{"compound": "tetragonal TiGaAl₂", "space_group": "I4/mmm, no. 139", "method": "r2SCAN meta-GGA", "CIE 1976 lightness": 79, "CIELAB a*": -4, "yellowness (b*)": 1, "colour coordinate C* (CIELAB)": 4}
{"compound": "hexagonal AlB₂", "space_group": "P6/mmm, no. 191", "method": "r2SCAN meta-GGA", "CIE 1976 lightness": 81, "CIELAB a*": 5, "yellowness (b*)": 13, "colour coordinate C* (CIELAB)": 14}
{"compound": "tetragonal ZrNb₂Mn₃", "space_group": "P4/mmm, no. 123", "method": "r2SCAN meta-GGA", "CIE 1976 lightness": 76, "CIELAB a*": 2, "yellowness (b*)": 3, "colour coordinate C* (CIELAB)": 4}
{"compound": "L12 YPd3", "space_group": "Pm-3m", "method": "r2SCAN meta-GGA", "CIE 1976 lightness": 75, "CIELAB a*": 0.00, "yellowness (b*)": -10, "colour coordinate C* (CIELAB)": 10}
{"compound": "monoclinic Y₆GeSi₂Se₃", "space_group": "C2/m, no. 12", "method": "r2SCAN meta-GGA", "CIE 1976 lightness": 65, "CIELAB a*": 2, "yellowness (b*)": 3, "colour coordinate C* (CIELAB)": 4}
{"compound": "tetragonal BaIr₂Si₂", "space_group": "I4/mmm, no. 139", "method": "r2SCAN meta-GGA", "CIE 1976 lightness": 71, "CIELAB a*": 6, "yellowness (b*)": 7, "colour coordinate C* (CIELAB)": 9}
{"compound": "trigonal Sc₃NbSn₂C₂", "space_group": "P3m1, no. 156", "method": "r2SCAN meta-GGA", "CIE 1976 lightness": 77, "CIELAB a*": 2, "yellowness (b*)": 3, "colour coordinate C* (CIELAB)": 4}
{"compound": "La3Mg2Ni4", "space_group": "C2/m", "method": "r2SCAN meta-GGA", "CIE 1976 lightness": 79, "CIELAB a*": 1, "yellowness (b*)": 1, "colour coordinate C* (CIELAB)": 1}